{"compound": "bismuth indium iridium oxide (Bi12In19IrO48)", "space_group": "P-1", "method": "r2SCANh", "calculated energy gap [eV]": 2.32}
{"compound": "palladium aluminum telluride (PdAlTe2)", "space_group": "R-3m", "method": "r2SCAN+rVV10", "calculated energy gap [eV]": 0.00}
{"compound": "O7 Sb2 Zr1", "space_group": "C2/c", "method": "HSE", "calculated energy gap [eV]": 3.42}
{"compound": "Y4Ge3Si", "space_group": "Pmm2", "method": "HSE", "calculated energy gap [eV]": 0.00}